DFT results

InGaAlP3 (P3m1) (on the lattice of InGaAlAs3) was studied in HSE06, where its theoretical band-gap energy equals 1.47 eV.
MgLu2Se4 (Fd-3m) was studied in PBE, where its theoretical smallest direct gap equals 1.423 eV.